DFT results

1. Si-terminated hexagonal MoSi₂(101̄1) with adsorbed SiH₂N(CH₃)₂: rev-vdW-DF2 (remark: the surface itself rearranges; some starts fell apart, so it may be short-lived) longest Si-H bond length within the adsorbate 1.74 Å